Calculated properties

Formula	Symmetry	Theory	Mean atomic volume [A^3/atom]
Hf3Co	Cmcm	DFT-PBEsol	18.5